Calculated properties

Task: estimate the r²SCAN, of the electrons alone, at long wavelengths result for Ga2GeTe (No. 122).
Answer: n_max − n_min 0.025 and refr. index 3.717

Task: estimate the DFT-HSE06 result for Tl3AgTe2 (No. 14).
Answer: computed direct gap Eg^dir 1.14 eV

Task: estimate the DFT-r2SCAN result for Ba8Ta7O24 (No. 156).
Answer: computed VBM–CBM gap 0.00 eV

Task: estimate the DFT-r2SCAN result for a La4Rh3Au(111) slab (No. 25).
Answer: E_surf 0.83 J/m2

Task: estimate the DFT-HSE06 result for bixbyite Y2O3.
Answer: phonon thermal conductivity in the direction of highest conductivity at room temperature from HSE06 Boltzmann transport calculations 12.93 W m⁻¹ K⁻¹

Task: estimate the r²SCAN+DMFT at 600 K with a fixed double counting, paramagnetic, with an assumed rate for phonons result for Fe8Ga (No. 139).
Answer: ρ (paramagnetic, DMFT, T = 600 K) 104 μΩ cm and thermopower S (DMFT, PM phase, 600 K) -7 μV K⁻¹

Q: What does Boltzmann equation in r²SCAN+rVV10 give for BaBe2P2 (No. 139)?
A: The coherence fraction κC/(κP + κC) at room temperature from r2SCAN BTE calculations is 2.00 %, the ratio of κL in the most conductive direction to that in the least conductive at room temperature (Boltzmann transport, r²SCAN) is 1.61, the minimum over directions of the lattice thermal conductivity κl at room temperature from r2SCAN Boltzmann transport is 6.33 W m⁻¹ K⁻¹, the r2SCAN BTE mode-averaged phonon linewidth normalized by frequency at room temperature is 1.40 % and the direction-averaged lattice thermal conductivity κL at room temperature from dispersion-corrected r2SCAN is 8.91 W m⁻¹ K⁻¹.

Task: estimate the Boltzmann equation in the hybrid HSE06 result for rhombohedral alite (Ca3SiO5).
Answer: wave-like tunneling fraction of κL at room temperature from the Boltzmann transport equation with HSE06 21.23 %, κL anisotropy (max/min) at room temperature from the HSE06 phonon BTE 1.11, phonon thermal conductivity κph at room temperature in the direction of poorest heat conduction, calculated with HSE06 2.49 W m⁻¹ K⁻¹, phonon ⟨Γ/ω⟩ at room temperature (HSE06, BTE) 2.79 % and direction-averaged lattice thermal conductivity κ_lat at room temperature from the HSE06 phonon BTE 2.68 W m⁻¹ K⁻¹

Q: What does DFT-HSE06 give for NaTmGeO4 (Pnma) (remark: 4f levels left out)?
A: The computed direct gap Eg^dir is 5.67 eV and the computed electronic band gap Eg with SOC included is 5.55 eV.

Task: estimate the linear response in r²SCAN result for Sc4As3Se (No. 65).
Answer: electron-phonon coupling constant 0.18

Task: estimate the r²SCAN+U result for SrNiF4 (No. 36).
Answer: modulus of elasticity in shear 31 GPa and Young's modulus E 82 GPa

Q: What does r²SCAN+rVV10 give for MgCdZn2Se4 (I-4)?
A: The net magnetic moment μ is 0.00 μB per atom.

Task: estimate the DFT-r2SCAN result for MnIr2 (Immm).
Answer: maximum local moment m_max 3.35 Bohr magnetons, volume magnetization μ0M 0.00 T, absolute value of the spin polarization at EF 0.00 % and energy of the lowest non-ferromagnetic order relative to the ferromagnetic state -173 meV per magnetic atom

Q: What does r²SCAN+rVV10 give for Zr3Te4S2 (C2/m) (temperature: 300) (remark: without scattering by electrons; metallic, and in good metals electrons carry most of the heat; the lattice part leaves out scattering by electrons, so may be too high)?
A: The κL along the highest-κ direction at room temperature (r2SCAN, BTE) is 7.97 W m⁻¹ K⁻¹, the lattice contribution to the thermal conductivity at room temperature (directional average, single isotope per element, r2SCAN + BTE) is 4.78 W m⁻¹ K⁻¹, the κL along a at room temperature (BTE, r2SCAN) is 5.09 W m⁻¹ K⁻¹, the κL along b at room temperature (r2SCAN, phonon BTE) is 7.97 W m⁻¹ K⁻¹ and the phonon thermal conductivity along the c axis at room temperature from r2SCAN Boltzmann transport calculations is 1.11 W m⁻¹ K⁻¹.

Task: estimate the DFT-r2SCAN result for Dy2MgTiO6 (No. 14) (remark: 4f levels left out).
Answer: computed VBM–CBM gap 3.77 eV

Q: What does r²SCAN with independent particles and HSE06's gap, at long wavelengths give for In2TeSe4 (No. 87)?
A: The independent-particle birefringence Δn in the long-wavelength limit is 0.570 and the independent-particle refractive index in the long-wavelength limit is 3.05.

Q: What does DFT-r2SCAN give for TiCo4Al3 (No. 166)?
A: The maximum local moment m_max is 0.87 Bohr magnetons, the volume magnetization μ0M is 0.00 T, the absolute value of the spin polarization at EF is 0.00 % and the energy of the lowest non-ferromagnetic order relative to the ferromagnetic state is -27 meV per magnetic atom.

Q: What does DFT-r2SCAN give for Ni2Sb3 (No. 194)?
A: The modulus of elasticity in shear is 30 GPa and the Young's modulus E is 79 GPa.

Q: What does DFT-r2SCAN give for TiSnO4 (No. 65)?
A: The formation enthalpy is -2.58 eV/atom.

Task: estimate the DFT-HSE06 result for GeNb2O6 (No. 15).
Answer: computed direct gap Eg^dir 2.95 eV, calculated density 5.18 g cm⁻³ and energy relative to competing phases 38 meV per atom

Task: estimate the DFT-r2SCAN result for alpha-SnWO4.
Answer: κL along a at room temperature (BTE, r2SCAN) 1.80 W m⁻¹ K⁻¹, κL along b at room temperature (r2SCAN, phonon BTE) 1.69 W m⁻¹ K⁻¹, phonon thermal conductivity along the c axis at room temperature from r2SCAN Boltzmann transport calculations 1.52 W m⁻¹ K⁻¹, phonon MFP at 50% of cumulative κL at room temperature from the Boltzmann transport equation with r2SCAN 1.6 nm, lattice contribution to the thermal conductivity at room temperature (directional average, single isotope per element, r2SCAN + BTE) 1.68 W m⁻¹ K⁻¹ and 4ph scattering rate Γ_4ph normalised by the total rate for heat-carrying modes at room temperature (BTE with r2SCAN force constants) 20.8 %

Q: What does DFT-r2SCAN give for BaAg6O4 (Pnna)?
A: The computed Kane energy EP of the lowest direct interband transition is 0.00 eV.

Q: What does G0W0 from PBEsol give for Y5As4Te (No. 71) (start: PBEsol)?
A: The τe at 2 eV (G₀W₀, PBEsol starting point) is 8.5 fs, the electron IMFP at 2 eV from PBEsol-based G0W0 is 4.3 nm, the PBEsol+G0W0 quasiparticle lifetime of holes 2 eV below the Fermi level is 17.2 fs, the hole inelastic mean free path at 2 eV (G0W0 on top of PBEsol) is 5.1 nm and the electron IMFP at 5 eV from PBEsol-based G0W0 is 1.2 nm.

Q: What does r²SCAN, for the best-conducting or the mean polarisation give for monoclinic VO2 (No. 14)?
A: The lowest plasmon excitation energy (polarization-averaged or polarized along the best-conducting direction) is 1.69 eV.